First-principles data

* C6H5ClIN (P212121): HSE06 calculated least direct gap 4.03 eV, calculated band gap with spin-orbit coupling 4.00 eV, calculated least direct gap with spin-orbit coupling 4.02 eV
* GaZn2Mg3Y3 (P-62m): r²SCAN quadrupole coupling size (Ga) 11.4 MHz, highest NQR line (Ga) 5.72 MHz
* CrZrNbO6 (P42nm): r2SCAN+U nearest neighbours (Nb–O) 1.97 Å, nearest neighbours (Cr–O) 1.99 Å, nearest neighbours (Zr–O) 2.07 Å
* MnTlBr6 (C2/m): r2SCAN+U+rVV10 electron mass within layers 2.9 m_e, electron density of states mass 3.2 m_e, effective density of conduction states at 300 K 1.4e+20 per cm³, distance to the next conduction band of its spin 0.90 eV, hole mass 2.2 m_e, hole mass within layers 1.5 m_e
* Sn6CaBa2 (P-3m1): r²SCAN states at the Fermi level 0.51 per eV per atom
* Zn2Sm (Imma): r²SCAN colour CIELAB (L*) 78, colour CIELAB (a*) 2, colour CIELAB (b*) 9, colour CIELAB (C*) 9
* CuCaBaGeSi2 (Fmmm): r²SCAN resistivity times mean free path along worst axis 176 ×10⁻¹⁶ Ω m²
* AgPd5Sc6 (Immm): r²SCAN absorption of a small sphere in water (400 to 700 nm) 31 μm²/μm³, absorption of a small sphere in water (700 to 1350 nm) 6.7 μm²/μm³
* WMo (Imma): r²SCAN mean Bader basin volume (W) 16.5 Å³, mean Bader basin volume (Mo) 15.1 Å³
* VInYCl6 (P-31c): r2SCAN+U+rVV10 net magnetic moment 0.0 μB per atom
* Ir3RuNi3 (P6_3/m): r²SCAN volume 13 Å³ per atom
* PtCu4Zn3 (Pmma): r²SCAN states at the Fermi level per eV per atom of its element (Pt 5d) 0.25, states at the Fermi level per eV per atom of its element (Cu 3d) 0.093, states at the Fermi level per eV per atom of its element (Zn 3d) 0.008